Q: What does PET-MAD-S 1.6 (machine-learned potential) give for orthorhombic Sc3InGa2N6 (Amm2)?
A: The volume is 11.0 Å³/atom.